NdOBr (Cmme) (+1.5% uniaxial strain along [100]) was studied in GGA-PBEsol (remark: doubtful: the gap is so narrow that the bands may be inverted), where its orientationally averaged effective hole mass (harmonic average) equals 8.393 m₀.